First-principles data

Within PET-MAD-S 1.6 (machine-learned potential), ScAuGa (Pnma) is found to have a formation enthalpy of -0.81 eV/atom.
A neutral Zn-on-Si antisite in IrRhZnSi (F-43m) (64-atom cell) was studied in AM05, where its density of states within about 0.4 eV of the Fermi energy equals 0.406 states/eV per atom.
A neutral N vacancy (site 2 of 4) in Hf4Zr3N7 (C2/m) (42-atom cell, from the pure elements) was studied in HSE (remark: doubtful: it includes the strain energy of another functional's geometry), where its E_form equals 3.29 eV.
Within r²SCAN, SnCd3Se4 (I-42m, #121) is found to have a length of lattice vector a of 6.300 Å and a c-axis lattice parameter of 12.51 Å.
Within r²SCAN, the (001) NiTi2As surface (P2_1/m, #11) (13.1 Å film) is found to have a vacuum work function of 3.34 eV.
PdNbTa (P4/nmm, #129) was studied in r²SCAN, where its length of lattice vector a equals 3.289 Å and its c-axis lattice parameter equals 9.384 Å.
Within rev-vdW-DF2, a substitutional S impurity at the Se site (SSe) in ordered YTe0.5Se0.5 (P6_3/mmc, #194) (1 in 8) is found to have a density of states within about 0.4 eV of the Fermi energy of 0.360 states/eV per atom.
A substitutional S impurity at the Br site (SBr) in CsGeBiBr6 (P312, #149) (1 in 18) was studied in r²SCAN, where its M_tot per cell equals 0.999 μB and its maximum local spin moment equals 0.268 μB.
Within TM, In substituting for Pt (next to 3 Se and 3 Te) in Pt5Se6Te4 (P-3m1) (1 in 20) (remark: doubtful: it includes the strain energy of another functional's geometry) is found to have a substitution energy of 0.01 eV.
the (110) Al2Co3Nb surface (P4/mmm, #123) (7.8 Å film) was studied in GGA-PBEsol, where its surface energy γ equals 2.60 J m-2.
Cd6K3Rb3As4P2 (C2/m, #12) was studied in r²SCAN, where its mh* (harmonic average over directions) equals 0.073 m_e and its energy relative to the composition-weighted average of RbKCd2P2 and RbKCd2As2 in their P-3m1 forms equals 0.299 meV atom⁻¹.
A (10-10) film of Ti3Nb3GeSi2 (about 12 Å thick (on the ordered crystal's own axes), with Pt for the outermost Si) was studied in HSE, where its density of states within about 0.2 eV of the Fermi energy equals 0.554 states/eV per atom.